the gas-phase dissociative ionization e⁻ + ZnCl2(py) → ZnCl2 + pyridine⁺ + 2 e⁻ (py: pyridine) was studied in B2GP-PLYP-D3(BJ)//ωB97X-D3(BJ) (remark: not checked against measurements), where its thermochemical reaction threshold ΔE(0 K) equals 10.29 eV. Within B2GP-PLYP-D3(BJ)//ωB97X-D3(BJ), the gas-phase dissociative electron attachment e⁻ + BH(OMe)2 → B(OMe)2⁻ + H (remark: not checked against measurements) is found to have a thermochemical reaction threshold ΔE(0 K) of 4.14 eV. the gas-phase dissociative electron attachment e⁻ + Mn(MeCp)(CO)3 → Mn(CO)3⁻ + MeCp was studied in ωB97M-V//ωB97X-D3(BJ) (remark: not checked against measurements; the double hybrid and the other functionals disagree; a ground state's spin is unsure; spin-contaminated), where its thermochemical reaction threshold ΔE(0 K) equals 3.54 eV. the gas-phase dissociative electron attachment e⁻ + Zr(vinyl)Cl3 → Zr(vinyl)Cl2 + Cl⁻ was studied in CCSD(T)//ωB97X-D3(BJ) (remark: not checked against measurements), where its thermochemical reaction threshold ΔE(0 K) equals 1.38 eV.